Calculated properties

crystal & symmetry & case & theory & result \\
\hline
Hf2GaN & P6_3/mmc & uniaxially strained by +1.5% along [1-100] & HISS & average volume per atom 15 Å3/atom \\
Sc4Ir2Pt & R-3m & - & BEEF-vdW & E_f -1.0 eV atom⁻¹ \\
InGeSb & Cm & - & PBEsol & density of states within about 0.2 eV of the Fermi energy 0.534 states/eV per atom; average Fermi velocity 10.35 10⁵ m/s \\
TaW2Mo & Immm & at 16 GPa & PBEsol+DMFT & calculated VBM–CBM gap 0.0 eV \\